Compound  Space group  Case  Functional  Remark  Result
Sr2SnF8  C2/m  valence-band holes  HSE06 with spin–orbit coupling  -  Seebeck coefficient at 600 K (doping 1e+18 per cm³) 769 μV/K; Seebeck coefficient at 600 K (doping 1e+19 per cm³) 570 μV/K; Seebeck coefficient at 600 K (doping 1e+20 per cm³) 372 μV/K; Seebeck coefficient at 600 K (doping 1e+21 per cm³) 170 μV/K
defect chalcopyrite zinc gallium selenide  -  -  r2SCAN  -  refractive indices for light polarised (across c) 2.585; refractive indices for light polarised (along c) 2.615
Sr3Fe2(SeO3)6  R-3c  temperature: 300 K  r2SCAN+U  -  frequency below which heat is carried in 100 nm grains (50%) 43 cm-1; frequency below which heat is carried in 100 nm grains (90%) 105 cm-1
PbS2  I4/mcm  -  r2SCAN  -  static dielectric constant 81.2
CoAl6Ge2  P-62m  -  r2SCAN  -  electron phonon coupling lambda 0.33; three lowest branches share of lambda 27 %; superconducting temperature 0.00 K; superconducting temperature anisotropic 0.11 K; Sommerfeld coefficient with phonon enhancement 4.8 mJ/(K² mol of formula units); states of both spins at Fermi level 0.17 per eV per atom
Ba3Sb2P  P-62m  -  r2SCAN+rVV10  -  vibrational free energy (50 K) 18 meV/atom; vibrational free energy (100 K) 10 meV/atom; vibrational free energy (200 K) -20 meV/atom; vibrational free energy (298 K) -61 meV/atom; vibrational free energy (600 K) -233 meV/atom; vibrational free energy (1000 K) -522 meV/atom
sodium trithiophosphate  Cmc21  n-type carriers  r2SCAN with spin–orbit coupling  -  highest power factor over relaxation time (with a coefficient of at least 100 microvolt per K, 300 K) 4.2 ×10¹⁰ W/(m K² s); highest power factor over relaxation time (with a coefficient of at least 100 microvolt per K, 600 K) 18 ×10¹⁰ W/(m K² s)
Si3As4  P-43m  holes  r2SCAN with spin–orbit coupling  The undoped crystal's own electrons and holes change the coefficient by 10 μV/K or more up to 10¹⁸ per cm³ at 600 K and up to 10¹⁹ at 900 K, and the second set's often at heavier doping and lower temperature too. Those values hang on the gap, and on giving electrons and holes the same relaxation time. r2SCAN usually makes a gap too narrow. HSE06 gives these bands a gap of 0.92 eV  Seebeck coefficient at 300 K (doping 1e+18 per cm³) 626 μV/K; Seebeck coefficient at 300 K (doping 1e+19 per cm³) 428 μV/K; Seebeck coefficient at 300 K (doping 1e+20 per cm³) 234 μV/K; Seebeck coefficient at 300 K (doping 1e+21 per cm³) 71 μV/K
Ca3F7  C2/m  -  r2SCAN  -  isochoric specific heat at 298 K 0.870 J/(g K)
In2TeSe  P-6m2  -  r2SCAN with spin–orbit coupling  The undoped crystal's own electrons and holes change the coefficient by 10 μV/K or more up to 10¹⁸ per cm³ at 600 K and up to 10¹⁹ at 900 K, and the second set's often at heavier doping and lower temperature too. Those values, of which some even have their sign reversed, hang on the gap, and on giving electrons and holes the same relaxation time. r2SCAN usually makes a gap too narrow. HSE06 gives these bands a gap of 0.59 eV  undoped Seebeck coefficient with scattering by density of states (300 K) -527 μV/K; undoped Seebeck coefficient with scattering by density of states (600 K) -285 μV/K; undoped Seebeck coefficient with scattering by density of states (900 K) -198 μV/K
GeRuSe  Pmn21  electrons  HSE06 with spin–orbit coupling  -  Seebeck coefficient at 300 K (doping 1e+18 per cm³) -487 μV/K; Seebeck coefficient at 300 K (doping 1e+19 per cm³) -294 μV/K; Seebeck coefficient at 300 K (doping 1e+20 per cm³) -137 μV/K; Seebeck coefficient at 300 K (doping 1e+21 per cm³) -43 μV/K
ScP5  P21/m  -  r2SCAN  -  electron Frohlich coupling 0.114; electron polaron binding 3.5 meV; electron polaron mass 0.42 m_e; hole Frohlich coupling 0.151; hole polaron binding 4.6 meV; hole polaron mass 0.74 m_e
Cd2Ge2As3P  C2  valence-band holes  HSE06 with spin–orbit coupling  -  Seebeck coefficient at 900 K (doping 1e+18 per cm³) 582 μV/K; Seebeck coefficient at 900 K (doping 1e+19 per cm³) 407 μV/K; Seebeck coefficient at 900 K (doping 1e+20 per cm³) 234 μV/K; Seebeck coefficient at 900 K (doping 1e+21 per cm³) 106 μV/K
tantalum oxynitride  C2/m  n-type carriers  r2SCAN with spin–orbit coupling  -  Seebeck coefficient at 300 K (doping 1e+18 per cm³) -617 μV/K; Seebeck coefficient at 300 K (doping 1e+19 per cm³) -420 μV/K; Seebeck coefficient at 300 K (doping 1e+20 per cm³) -226 μV/K; Seebeck coefficient at 300 K (doping 1e+21 per cm³) -67 μV/K
Y(CO3)F  P-62m  -  r2SCAN  has imaginary modes  most imaginary phonon frequency -109 cm-1; highest phonon frequency 1637 cm-1; highest longitudinal phonon frequency at gamma 1631 cm-1
ilmenite-type magnesium metastannate  R-3  temperature: 600 K  r2SCAN  -  lattice thermal conductivity within one 100 nm grain (a) 4.4 W/(m K); lattice thermal conductivity within one 100 nm grain (b) 4.4 W/(m K); lattice thermal conductivity within one 100 nm grain (c) 3.8 W/(m K)